A substitutional Ru impurity at the Al site in sapphire (Al2O3) (charge +2, spin 3/2, about C3 symmetry, nucleus: Al with 6 O at 1.80 to 2.06 Å, 2.88 Å from the atom with the most spin, mean of 3 alike) was studied in r2SCAN on HSE06 geometries (remark: the isotropic part lacks core polarization), where its isotropic ²⁷Al HFCC equals 4.73 MHz and its axial part b of the aluminum-27 hyperfine interaction (A∥ = A_iso + 2b) equals 0.97 MHz. Ru on Al's site in wurtzite AlN in P63mc (charge +2, spin 1/2, about Cs symmetry, nucleus: Al with 4 N at 1.86 to 1.96 Å, 3.18 Å from the atom with the most spin, mean of 2 alike) was studied in r2SCAN on HSE06 geometries (remark: the isotropic part lacks core polarization), where its isotropic ²⁷Al HFCC equals 16.2 MHz and its axial part b of the aluminum-27 hyperfine interaction (A∥ = A_iso + 2b) equals 2.31 MHz.